Simulation summary

* SiP [P4_2/m, No. 84]: r2SCAN meta-GGA density 2.33 g/cm³, energy above competing phases 55 meV/atom, cohesive energy 4.16 eV/atom [measured: SiP (Cmc21): density 2.4 g/cm³ (powder)]
* Tl2BeSiS4 [C2, No. 5]: r2SCAN meta-GGA density 4.90 g/cm³, energy above competing phases 36 meV/atom, cohesive energy 3.84 eV/atom
* Lu2O2Se [P-3m1, No. 164]: r2SCAN+rVV10 density 9.55 g/cm³, energy above competing phases -84 meV/atom, cohesive energy 6.92 eV/atom
* NiBe2Al4 [Cmcm, No. 63]: r2SCAN meta-GGA density 3.40 g/cm³, energy above competing phases 113 meV/atom, cohesive energy 3.94 eV/atom, states at Fermi level 0.26 per eV per atom
* NiPtP4 [P2_1/c, No. 14]: r2SCAN meta-GGA density 7.15 g/cm³, energy above competing phases 24 meV/atom, cohesive energy 4.56 eV/atom
* Ba3TeO6 [P-1, No. 2]: r2SCAN meta-GGA density 6.31 g/cm³, energy above competing phases 8 meV/atom, cohesive energy 5.03 eV/atom
* Sb2Se2S [R3m, No. 160]: r2SCAN+rVV10 density 5.49 g/cm³, cohesive energy 3.07 eV/atom
* LaCoS [F-43m, No. 216]: r2SCAN meta-GGA density 6.71 g/cm³, energy above competing phases 882 meV/atom, cohesive energy 4.61 eV/atom
* DyAgSe2 [I4_1md, No. 109]: r2SCAN+rVV10 density 7.39 g/cm³, energy above competing phases 39 meV/atom [measured: density 7.29 g/cm³ (tetragonal, AgYbS2 type, X-ray)]
* CsIn2Sb2 [Immm, No. 71]: r2SCAN+rVV10 density 5.50 g/cm³, cohesive energy 2.73 eV/atom, states at Fermi level 0.147 per eV per atom
* KSr3Ti2Ta2O12 [R-3m, No. 166]: r2SCAN meta-GGA density 6.33 g/cm³, energy above competing phases 0 meV/atom, cohesive energy 6.56 eV/atom, states at Fermi level 0.13 per eV per atom
* Na4Li2WNiAs4 [I222, No. 23]: r2SCAN+rVV10 density 4.64 g/cm³, energy above competing phases 1 meV/atom, cohesive energy 3.32 eV/atom
* TeSe2 [C2/m, No. 12]: r2SCAN+rVV10 density 5.64 g/cm³, energy above competing phases 23 meV/atom, cohesive energy 2.63 eV/atom
* Ba2In2O4(O2) [Amm2, No. 38]: r2SCAN meta-GGA density 6.43 g/cm³, energy above competing phases 125 meV/atom, cohesive energy 4.61 eV/atom
* Hg3S2O6 [P-1, No. 2]: rev-vdW-DF2 density 6.59 g/cm³, energy above competing phases 49 meV/atom
* Nb6CuCd [Pm-3, No. 200]: r2SCAN meta-GGA density 8.70 g/cm³, energy above competing phases 137 meV/atom, cohesive energy 5.31 eV/atom, states at Fermi level 1.37 per eV per atom
* Tb3Ge2ReO12 [C2/c, No. 15]: r2SCAN meta-GGA density 7.68 g/cm³, energy above competing phases -42 meV/atom
* Bi4Au2O9 [P-421c]: r2SCAN meta-GGA density 9.85 g/cm³, energy above competing phases 14 meV/atom, cohesive energy 3.71 eV/atom
* V2O3 [C2/c]: r2SCAN+U density 4.91 g/cm³, energy above competing phases -47 meV/atom [measured: V2O3 (corundum, R-3c): density 4.87 g/cm³ (given as specific gravity)]
* ordered Ga0.5Al0.5BO3 [R-3, No. 148]: r2SCAN meta-GGA density 4.32 g/cm³, energy above competing phases -1 meV/atom, cohesive energy 6.21 eV/atom
* LiBeN [P4/nmm]: vdW-DF3-opt2 density 2.34 g/cm³, energy above competing phases -81 meV/atom
* Y2GaPb5 [P4/mmm, No. 123]: r2SCAN meta-GGA density 9.82 g/cm³, energy above competing phases 64 meV/atom, cohesive energy 3.51 eV/atom, states at Fermi level 0.47 per eV per atom
* Sm7Mo7O30 [P-1]: r2SCAN+U density 6.71 g/cm³, energy above competing phases 33 meV/atom
* ZnFeGaO4 [Imma, No. 74]: r2SCAN+U density 5.73 g/cm³, energy above competing phases 7 meV/atom